ilmenite-type ZnSnO3(0001) surface (R-3), thickness t = 9.4 Å | r2SCAN | electron affinity (EA) 4.33 eV
trigonal KPtO6I(11-20) surface (P312), thickness t = 7.8 Å | PBEsol | electron affinity (EA) 5.87 eV
orthorhombic CdHg4SeTe4(0 1 0) surface (Imm2), thickness t = 4.6 Å | HSE06 | electron affinity (EA) 3.81 eV
pseudobrookite Sc2TiO5(0 0 1) surface, thickness t = 10.0 Å | r²SCAN+D3(BJ) | electron affinity (EA) 3.78 eV
BiInO3 (Pnma), (001) surface, 11.2 Å film | LDA | electron affinity (EA) 3.13 eV
orthorhombic ordered Mg0.5Cd0.5S(1 0 0) surface (Pna21), thickness t = 10.6 Å | r2SCAN | electron affinity (EA) 3.70 eV
monoclinic Ag2SiSe3(0 1 0) surface (P21/c), thickness t = 3.4 Å | N12 | electron affinity (EA) 3.45 eV
NaMg2AlS4 (I-42m), (100) surface, 15.0 Å film | HSE06 | electron affinity (EA) 3.55 eV
InSb2S4F, two-dimensional (2D) nanosheet | EV93 | electron affinity (EA) 3.58 eV
monoclinic Na5H4F(1 1 0) surface (C2/m), thickness t = 9.5 Å | HISS | electron affinity (EA) 0.99 eV
trigonal In3AlAs2Sb2(11-20) surface (P3m1), thickness t = 6.6 Å | HISS+SOC | electron affinity (EA) 4.13 eV
trigonal RuCoPbO6(11-20) surface (P312), thickness t = 5.0 Å | HSE06 | electron affinity (EA) 5.25 eV
monoclinic ZnWO4(0 1 0) surface (P21/c), thickness t = 9.3 Å | WC | electron affinity (EA) 4.46 eV
monoclinic ordered Cd0.6Zn0.4Te(0 1 0) surface (Cm), thickness t = 6.7 Å | BEEF-vdW | electron affinity (EA) 3.94 eV
orthorhombic TeO2(0 1 0) surface (Fdd2), thickness t = 13.2 Å | HSEsol+SOC | electron affinity (EA) 2.41 eV
trigonal CaAlSiH(11-20) surface (P3m1), thickness t = 10.3 Å | HSE06 | electron affinity (EA) 3.56 eV
tetragonal CdGeN2(1 1 0) surface (I-42d), thickness t = 8.6 Å | PBEsol | electron affinity (EA) 4.76 eV
hexagonal BeO(0001) surface (P63/m), thickness t = 6.9 Å | PBEsol | electron affinity (EA) 1.61 eV [experiment: BeO (P63mc): electron affinity = 1.5 eV]
trigonal ordered AlP0.25As0.75(11-20) surface (P3m1), thickness t = 7.9 Å | LDA | electron affinity (EA) 3.92 eV
monoclinic Pb3CdSnTe5(0 1 0) surface (Cm), thickness t = 4.5 Å | HISS | electron affinity (EA) 3.64 eV
trirutile Ta2VO6(1 0 0) surface, thickness t = 9.5 Å | sX-LDA (remark: not the ground state) | electron affinity (EA) 5.45 eV
triclinic BaAs2Te2Se6(1 1 0) surface (P-1), thickness t = 4.3 Å | vdW-DF-cx | electron affinity (EA) 3.40 eV
tetragonal SrSeO4(0 0 1) surface (I41/a), thickness t = 6.1 Å | LDA | electron affinity (EA) 3.58 eV
CuMnBiSe3 (P21/m), (100) surface, 15.1 Å film | r2SCAN (remark: not the ground state) | electron affinity (EA) 4.17 eV